Calculated properties

WC gives H-type lanthanum disilicate [P-1] (under uniaxial strain of +1.6% in the [010] direction) a calculated smallest valence-to-conduction band gap at the same k-point of 4.667 eV.
HSE06+D3 gives arsenic pentachloride [C2/m] (at p = 2 GPa) a calculated smallest valence-to-conduction band gap at the same k-point of 2.392 eV.